First-principles data

ZnCo(PO4)(OH) [P-1, no. 2]; r2SCAN+U; bulk/shear modulus ratio: 1.89; longitudinal speed of sound: 5.21 km s⁻¹; S-wave velocity VS: 2.90 km s⁻¹; mean sound velocity vm: 3.23 km s⁻¹; TD: 423 K; minimum lattice contribution to the thermal conductivity: 1.2 W/(m K)
Hf2Fe2Zn [Immm]; r2SCAN; stiffness coefficient c11: 193 GPa; stiffness coefficient c12: 107 GPa; stiffness coefficient c13: 108 GPa; stiffness coefficient c22: 193 GPa; stiffness coefficient c23: 79.8 GPa; stiffness coefficient c33: 200 GPa
LaIr2SnGe [P4/nmm]; r2SCAN; ωp: 3.56 eV; Fermi velocity vF (rms): 4.07 ×10⁵ m/s; λ × ρ0: 17.2 ×10⁻¹⁶ Ω m²; lowest plasma frequency ωp: 2.02 eV; largest intraband plasma frequency: 4.12 eV; product of bulk resistivity and mean free path (ρ0λ) along the optimal axis: 13.2 ×10⁻¹⁶ Ω m²
Tl2Sr3Br8 [C2/m]; r2SCAN+SOC; spin splitting ΔEVB: 0.00 meV; valence-band spin-splitting coefficient α: 0.00 eV Å; conduction-electron spin splitting: 0.00 meV; spin-splitting parameter α of the conduction band: 0.00 eV Å
TlAg2UCl8 [P-1, no. 2]; HSE06; largest sphere-integrated U moment magnitude: 1.07 μB
Zr2FePtSb2 [I-42d]; r2SCAN; Fe–Sb nearest-neighbor distance: 2.64 angstrom; Zr–Fe nearest-neighbor distance: 2.66 angstrom; Zr–Pt nearest-neighbor distance: 2.74 angstrom
Mg2OS [Pmmn, no. 59]; r2SCAN; hole effective mass along the a axis: 0.28 mₑ; b-axis hole mass mh,b: 6.0 mₑ
RbPaAt6 [C2/m, no. 12]; r2SCAN+rVV10; mean Bader basin volume V_Bader of Rb: 33.6 Å3; mean Bader basin volume V_Bader of Pa: 22.0 Å3; mean Bader basin volume V_Bader of At: 57.8 Å3
C3H6N2O2S [P2_1/c, no. 14]; r2SCAN+rVV10; computed smallest valence-to-conduction band separation at the same k-point: 4.30 eV
La4NiAu3 [Pmm2, no. 25]; r2SCAN; worst-axis resistivity scaling figure of merit ρ0 × λ: 17.4 ×10⁻¹⁶ Ω m²
NiC4O4·4H2O [C2/c]; r2SCAN+U+rVV10; stiffness coefficient c44: 2.2 GPa; stiffness coefficient c55: 9.9 GPa; stiffness coefficient c66: 36.8 GPa; stiffness coefficient c15: 6.9 GPa; stiffness coefficient c25: 3.8 GPa; stiffness coefficient c35: 0.5 GPa
CuAgZn3 [Pnma, no. 62]; r2SCAN; hyperbolic spectral bandwidth Δ(ħω): 0.00 eV; mean imaginary part of the interband dielectric function from 800 to 2500 nm: 15